Calculated properties

crystal	symmetry	case	theory	remark	highest zone-center phonon frequency [cm⁻¹]
β′-AgZn	Pm-3m, no. 221	-	GGA-PBEsol	without LO-TO splitting	164
MoSSe	-	sheet, on the lattice of GeSSe	GGA-PBE	without LO-TO splitting	312
Hf3N8Si3	Imm2, no. 44	-	PET-OMAD-S+D3(BJ) (machine-learned potential)	without LO-TO splitting	993
Ca6N2PSb	P4/mmm, no. 123	-	PET-OMat-S (machine-learned potential)	without LO-TO splitting	472
NbMoS4	Cm	-	GFN1-xTB (tight binding)	doubtful: it relaxed to a cell whose proportions differ from the given one's by over 8%; without LO-TO splitting	376
In3Pb	Cmmm	-	r²SCAN	without LO-TO splitting	100
FePd3	Fm-3m, no. 225	-	MEAM (force field)	without LO-TO splitting	256
GeSSe	P3m1, no. 156	-	PBE+D3(BJ)	without LO-TO splitting	351